Simulation summary

Calculations on N_i diffusion in rutile tin dioxide (q = +1, unpaired electrons: 2) with RPA+ on HSE06's orbitals (remark: If the spin changes on the way, to 0 unpaired electrons, the barrier in r2SCAN could be as low as 1.06 eV; If the spin changes on the way, to 0 unpaired electrons, the barrier in HSE06 could be as low as 1.03 eV; this method missed its lab check) yield a [1 -1 0] migration barrier of 1.32 eV.
With HSE06 on a learned potential's paths, we obtain for Se migration by the vacancy mechanism in zinc-blende BeSe (F-43m) (charge: -2, path: the easiest) a migration energy of 2.36 eV.
With HSE06, we obtain for Zr_i diffusion in β-silicon nitride (q = +2, unpaired electrons: 2) (remark: this method missed its lab check) a [0 0 1] migration barrier of 0.78 eV.
With HSE06, we obtain for Pt migration by the interstitial mechanism in AlN (wurtzite, charge 0) (remark: r2SCAN's value in the smaller cell, where this and the later corrections are taken, differs from the larger cell's by 0.23 eV; this method missed its lab check) a migration energy within the (0 0 1) plane of 1.27 eV.
Calculations on Va_Ag migration in Ag2SiS3 (P21/c, no. 14) (ion charge: 1, path: the easiest) with HSE06 on a learned potential's paths yield a migration energy of 0.17 eV.
Calculations on Va_Hf migration in polar orthorhombic hafnium oxide (q = -4) with RPA+ on HSE06's orbitals (remark: not checked against measurements) yield a 1NN hop barrier (d = 3.41 Å) of 3.00 eV.
With r2SCAN, we obtain for Si migration by the vacancy mechanism in Al2O3 (C2/m) (θ-phase, on Al's site, paired with a vacancy of Al, charge -2) a [0 1 0] migration barrier of 3.35 eV, a highest transition state energy for dopant hopping of 3.35 eV, an upper limit of the migration energy within the (1 0 0) plane of 3.68 eV and a 3D migration energy Em (upper bound) of 3.79 eV.
Calculations on P_i diffusion in zinc-blende cadmium telluride (q = -1) with RPA+ on r2SCAN's orbitals (remark: In r2SCAN, at the highest saddle, a mostly filled level lies 0.28 eV above the host's conduction edge, so with that method's gap the defect may not hold this charge there; this method missed its lab check) yield an energy barrier for migration in three dimensions of 0.58 eV.